Calculated properties

HSE06 on r2SCAN geometries predicts that interstitial O at the perfect screw dislocation in Si (Fd-3m) (Burgers vector 1/2⟨110⟩, line along ⟨110⟩, core structure: glide set, reconstructed with a double period, one defect per 15.4 Å of line) (remark: the same calculation in r2SCAN missed its lab check; the clean core has a lower form, which was corrected for) has a segregation energy to the dislocation with EF at VBM + 0.22 eV, sign chosen so that positive means attraction of 1.35 eV and a segregation energy to the dislocation with EF at VBM + 0.95 eV, sign chosen so that positive means attraction of 1.35 eV.

r²SCAN gives N on C's site at the Si core of the Lomer edge dislocation in SiC (F-43m) (Burgers vector 1/2⟨110⟩, line along ⟨110⟩, glide plane (001), core structure: 5/7 ring, one defect per 12.3 Å of line) (remark: this method missed its lab check in Si; the crystal between the cell's cores is strongly sheared) a dislocation binding energy of the defect with charge +1, positive if attractive of 0.62 eV.